Compound & Space group & Case & Theory & Remark & Computed energy gap [eV] & measured \\
\hline
YInAlGaO6 & R3 & +0.5% biaxial strain in the (0001) plane & HSE06@PBE & - & 4.4 & - \\
tetragonal LaP2Pd2 & #139 & +2.4% biaxial strain in the (001) plane & rev-vdW-DF2 & - & 0.0 & - \\
monoclinic Cd3MgS3Se & #6 & on the lattice of MgZn3S3Se & HSE06@PBE & - & 2.6 & - \\
rhombohedral AlCuOS & #160 & - & optB88-vdW & - & 0.0 & - \\
AlCu & P3m1 & - & vdW-DF-C09 & - & 0.0 & AlCu (body-centered orthorhombic): band gap = 0 eV (metallic, no gap) \\
Sc2GeSiO7 & Cm & on the lattice of In2GeSiO7 & PBEsol0 & - & 6.8 & - \\
sulvanite-type Cu3NbS4 & - & - & GW (G0W0@PBE) & doubtful: the step to a band edge, which was taken from another method's bands, may not hold here & 2.6 & - \\
rhombohedral C2NbZr & #166 & - & DFT (PBEsol) & - & 0.0 & - \\
monoclinic Ge2In2O7 & - & -2% uniaxial strain along [010] & HSE06@PBE & - & 3.8 & unstrained Ge2In2O7 (C2/m): band gap = 4.43 eV \\
tetragonal ordered Hf0.5Zr0.5S2 & #115 & on the lattice of HfVS4 & DFT (PBEsol) & - & 0.3 & - \\
SrAl2TiO6 & I-42m & - & SCAN & - & 1.7 & - \\
monoclinic AlGa5N4P2 & #8 & -1% biaxial strain in the (001) plane & DFT (LDA) & - & 0.0 & - \\